Computed values

Within DFT-r2SCAN, Ga3Y [Pm-3m] (in the unit cell of YAl3) is found to have a calculated electronic band gap of 0.00 eV.
Within RPBE, AlGaNAs [P3m1] ((0001) plane strained biaxially by -2.4%) is found to have a mean density of states in a window of roughly ±0.2 eV centred on E_F of 0.153 states/eV per atom.
CdPSe3 [R-3] was studied in HSE06@PBE, where its calculated E_g (direct) equals 2.335 eV.
PtSnTe4 [P2/m] (uniaxially strained by -2.4% along [010]) was studied in LAK, where its calculated electronic band gap equals 0.00 eV.
cubic diamond (C) ((001) plane strained biaxially by -0.5%) was studied in Tersoff (force field), where its E_strained − E_unstrained equals 1.058 meV per atom and its mean in-plane stress (negative in compression) equals -6.040 GPa.
Within DFT-PBE, Ho2YNi9Zn6 [P6/mmm] is found to have a formation enthalpy of -0.41 eV per atom.
3C-SiC was studied in DFT-PBEsol, where its calculated E_g (direct) equals 4.459 eV. Experimentally, it has a smallest direct gap of 6.0 eV (3C, 298 K).
NiNbSi [F-43m] was studied in optB88-vdW, where its mean density of states in a window of roughly ±0.2 eV centred on E_F equals 0.966 states/eV per atom, its avg. Fermi velocity v_F equals 2.999 10⁵ m/s, its G_Hill equals 66.82 GPa, its VRH Young's modulus equals 177.8 GPa, its elastic modulus C11 equals 256.4 GPa and its elastic modulus C12 equals 134.4 GPa.
Within PET-MAD-S 1.6 (machine-learned potential), AlYScN3 [P3m1] is found to have a K_0 of 189 GPa.
HfPbN2 [P3m1] was studied in PBE+D3(BJ) (remark: doubtful), where its formation enthalpy equals -0.60 eV per atom.
Cd2SeS [P-4m2] (+2% uniaxial strain along [100]) was studied in DFT-PBEsol, where its cell volume per atom equals 26.6 A^3/atom.
FeNa4O3 [Cc] (uniaxially strained by +1% along [001]) was studied in DFT-r2SCAN, where its magnetic moment per atom equals 0.50 μB/atom.